Simulation summary

Crystal & Space group & System & Functional & Remark & Result \\
\hline
Au1 O4 V1 & C2/c & - & DFT-HSE06 & - & E$_{form}$ -1.36 eV/atom \\
Cu2 O11 Ta4 & C2/c & - & r²SCAN+U & - & calculated band gap 2.02 eV \\
Cu2 Si2 Zr1(114) slab & I4/mmm & - & DFT-r2SCAN & - & workfunction 4.32 eV \\
Co4 Cr5 O19 & P$\bar{1}$ & - & r²SCAN+U+rVV10 & - & volume per atom 19.4 Å³/atom \\
La1 Ru3 Ta2 & R3m & - & DFT-r2SCAN & - & ρ 11.83 g/cm^3; energy above the lowest-energy combination of other phases 322 meV atom⁻¹; E$_{coh}$ per atom 6.53 eV/atom; DOS(E$_F$) 0.61 per eV per atom \\
Ag3TaS4 & P-43n & - & DFT-r2SCAN & - & magnetic moment per atom 0.00 Bohr magnetons per atom \\
C1 N1 Th2 & R$\bar{3}$m & - & r²SCAN+rVV10 & - & E$_{form}$ -1.14 eV/atom \\
bismuth oxyselenide (Bi$_2$O$_2$Se) & I4/mmm & - & DFT-HSE06 & - & calculated band gap 1.14 eV \\
O23 Si12(101) slab & P2 & - & DFT-r2SCAN & - & γ$_{surf}$ 1.13 J m-2 \\
Hf7 N9 Ta2 & Fm$\bar{3}$m & - & DFT-r2SCAN & - & E$_{form}$ -1.71 eV/atom \\
O6 Si2 Ti1 & C2/m & - & DFT-r2SCAN & - & elastic shear modulus 52 GPa; Young's modulus (Y) 130 GPa \\
Al1 Be2 Cu1 Se4 & I$\bar{4}$ & - & DFT-HSE06 & - & E$_{form}$ -0.86 eV/atom \\
B1 Li1 Se2 & P$\bar{4}$m2 & - & r²SCAN+rVV10 & - & volume per atom 17.5 Å³/atom \\
BaSr11Fe8O24 & C2/m & - & r²SCAN+U, at 300 K with vibrations & - & vibrationally corrected r²SCAN+U equilibrium volume at 300 K 14.22 Å³/atom \\
Nd2Al2B9 & I4/mmm & - & DFT-r2SCAN & 4f moments left out & magnetic moment per atom 0.00 Bohr magnetons per atom \\
Nd1 O4 Pa1 & I4$_1$/amd & - & DFT-HSE06 & 4f levels left out & calculated minimum direct energy gap 4.60 eV \\
LiAlSiC2 & P21/c & - & DFT-HSE06 & - & calculated minimum direct energy gap 2.79 eV \\
Bi1 Pt5 Y10 & Aea2 & point defect $\mathrm{H_{i}}$ & DFT-r2SCAN & - & E$_b$ of one added H atom 0.82 eV; relaxation volume Ω$_{rel}$ of an interstitial hydrogen atom 1.8 Å^3; net cell magnetic moment change ΔM for one added H atom 0.13 Bohr magnetons \\
Cs1 N36 Si18 Ta5 W4 & P$\bar{6}$ & - & DFT-PBEsol & - & volume per atom 13.5 Å³/atom \\
Al3 As2 Ga1 Sb2 & Pmn2$_1$ & - & r²SCAN+rVV10 & - & calculated band gap 0.91 eV \\
Ga4 P3 Sb1 & Pmn2$_1$ & - & r²SCAN+rVV10 & - & elastic shear modulus 50 GPa; Young's modulus (Y) 124 GPa \\
MnCoAs2 & P-3m1 & (01-12) surface & DFT-r2SCAN & - & workfunction 4.75 eV \\
Ca1 In1 N1(001) slab & Pmma & - & DFT-r2SCAN & - & γ$_{surf}$ 0.43 J m-2 \\
As2 K2 Pd1 S5 & Cmcm & - & DFT-HSE06 & - & calculated minimum direct energy gap 2.35 eV \\